{"compound": "tantalum disilicide (TaSi₂)", "space_group": "P6₂22, no. 180", "system": "solute Pd atoms, rich limits set by the pure elements or spontaneous vacancies, ignoring other compounds", "method": "PBEsol on r2SCAN geometries", "remark": "the same calculation in r2SCAN missed its lab check; this route is in doubt", "activation energy for Ta-vacancy-mediated diffusion at equilibrium under Ta-rich conditions, referenced to the most stable site [eV]": 10.47, "equilibrium activation energy for diffusion by the Ta vacancy mechanism, relative to its most stable site (Si-rich limit) [eV]": 6.81}
{"compound": "trivalent Si center back-bonded to two Si atoms and one O atom near the Si(001)/Al₂O₃ interface", "system": "0.6 Å into the Si from interface 2, the lower (001) face of Si against Al2O3, total charge 0, reaction: Si-H + H′2 → Si-H′ + HH′", "method": "RPBE", "remark": "one path at one site in one model; the same calculation in HSE06 missed its lab check", "forward reaction barrier [eV]": 1.80, "ETS − EFS [eV]": 1.84, "reaction energy [eV]": -0.04}
{"compound": "Nb2N", "space_group": "P-31m", "system": "Mg on Nb's site", "method": "r2SCAN meta-GGA", "QTAIM atomic charge q(Mg) [e]": 1.64, "local magnetic moment on Mg [Bohr magnetons]": 0, "relaxation volume [Å^3]": -0.3, "shortest Mg-N interatomic distance [Å]": 2.20}
{"compound": "decomposition of SiI₃N(C(CH₃)(NCH(CH₃)₂))(CH(CH₃)₂)* into SiI₂N(C(CH₃)(NCH(CH₃)₂))(CH(CH₃)₂)* and I* on the Ni/Si termination of NiSi(010) (b < a < c axis convention)", "method": "optB88-vdW//rev-vdW-DF2", "remark": "not checked against measurements; the surface itself rearranges; a lower, chelated state may have been missed", "reaction energy with each species adsorbed separately [eV]": -2.22}
{"compound": "NH₂/H-terminated GaN(101̄0) (one NH₂ on each surface Ga, one H on each surface N)", "system": "band of the Ga-N stretch of NH2 bonded to Ga (mixed with the antisymmetric Ga-N stretch of NH bonded to three Ga; 6 modes per cell), 1.0 nm² cell", "method": "rev-vdW-DF2", "harmonic vibrational frequency (intensity-weighted average) [cm-1]": 593}
{"compound": "thermal ALD of TiSi2 on Si-terminated C49-TiSi2(021) (axes a < c < b) from Ti(C6H6)2, then SiH2Cl2", "system": "doses: 10 Pa for 2 s then 100 Pa for 10 s, with 5 s purges", "method": "a mean-field microkinetic model on r2SCAN+rVV10//rev-vdW-DF2 (worse than guessing on published processes)", "remark": "this model missed its lab check; growth from the precursor alone may be false; the model has no sink for the precursor's carbon, so any that stays limits growth; some by-products' volatility is assumed; no growth of TiSi2, with solid C favoured; that may be false, as this functional puts deposition too far uphill; the lack of growth may be false, as a ligand can't leave in the model", "net Si GPC at 200 °C [atoms/nm²]": 0.00, "net Ti GPC at 200 °C [atoms/nm²]": 0.00, "net Si GPC at 300 °C [atoms/nm²]": 0.00, "net Ti GPC at 300 °C [atoms/nm²]": 0.00}
{"compound": "gaseous FeCp(OH)", "system": "name: (cyclopentadienyl)(hydroxo)iron", "method": "binary-encounter-Bethe (BEB) theory on G0W0 levels//ωB97X-D3(BJ)", "remark": "not checked against measurements", "electron-impact ionisation rate coefficient for Maxwellian electrons at kT = 2 eV [m³/s]": 6.2e-16, "electron-impact ionisation rate coefficient for Maxwellian electrons at kT = 3 eV [m³/s]": 4.2e-15, "electron-impact ionisation rate coefficient for Maxwellian electrons at kT = 5 eV [m³/s]": 2.4e-14, "electron-impact ionisation rate coefficient for Maxwellian electrons at kT = 10 eV [m³/s]": 1.2e-13}
{"compound": "amorphous In-Ga-Zn-O (In:Ga:Zn = 3:2:1)", "system": "O atom (bonded to 2 In, 1 Ga and 1 Zn; 2.95 Å from the defect) at an O vacancy holding one H (charge -1; as H on metal; the missing O was bonded to 2 In and 1 Ga; nearest metals Ga at 1.9 Å, In at 2.3 Å, In at 2.3 Å, In at 3.3 Å and In at 3.5 Å)", "method": "r2SCAN meta-GGA", "remark": "not checked against measurements; a learned potential made the glass; it may ionize in a larger cell; metals trap two of the electrons, and in HSE06 such forms are almost never as stable as charge +1; without the cell's charged background, about 0.2 eV higher per unit of positive charge; with the core hole its sign may differ", "O 1s XPS binding energy shift (initial-state approximation) referenced to the mean of all O sites in the defect-free film [eV]": 0.20, "ΔEB(O 1s, initial state) with respect to the same site in the defect-free cell [eV]": 0.08}
{"compound": "amorphous In-Ga-Zn-O (In:Ga:Zn = 2:1:3)", "system": "Zn atom (bonded to 5 O; 3.80 Å from the defect) at an O vacancy holding one H (charge -1; as H on metal; the missing O was bonded to 1 In, 1 Ga and 1 Zn; nearest metals Zn at 1.7 Å, Ga at 1.7 Å, In at 2.3 Å, In at 2.8 Å and Zn at 3.2 Å)", "method": "r2SCAN meta-GGA", "remark": "such values missed their lab check; a learned potential made the glass; it may ionize in a larger cell; metals trap two of the electrons, and in HSE06 such forms are almost never as stable as charge +1; the sign means little, as η is near 1", "zinc-67 quadrupolar coupling C_Q [MHz]": -6.2, "quadrupolar asymmetry parameter ηQ": 0.96}
{"compound": "trinickel silicide (Ni₃Si)", "space_group": "Pm3̄m, no. 221", "system": "copper diffusion by exchange with a vacancy, on Ni's site, paired with a vacancy of Ni", "method": "optB86b-vdW on r2SCAN geometries", "remark": "not checked against measurements; an upper bound; activation energies built on it missed their lab check", "3D migration barrier [eV]": 0.98, "energy of the highest solute–vacancy exchange transition state above the lowest-energy solute–vacancy pair [eV]": 0.71}
{"compound": "dissociation of adsorbed Si₃H₈ into adsorbed SiH₃SiH₂SiH₂ and adsorbed H on Ni-terminated δ-Ni₂Si(100), axes ordered b < a < c, at a PF₃ precoverage of 2.9 nm⁻²", "system": "1.05 nm² cell", "method": "optB88-vdW//rev-vdW-DF2", "remark": "not checked against measurements; the layer rearranges into a higher form than its reference, and a lower one may exist; an adsorbate has partly split; it may split as it lands", "reaction energy with each species adsorbed separately [eV]": -0.16}
{"compound": "interstitial oxygen near the interfaces of a HfO₂/SiO₂ bilayer dielectric on Si(110)", "system": "0.9 Å into the amorphous SiO2 from interface 3, the second interface of SiO2 with HfO2, bonded to 1 Hf + 1 O + 1 Si at charge 0, bonded to 1 Hf + 1 Si at charge -2", "method": "HISS", "remark": "one site in one model; includes a wider rearrangement of the stack; not converged with the cell's size; the same calculation in HSE06 missed its lab check", "E(0/-2) − EV, with EV of Si [eV]": 0.00}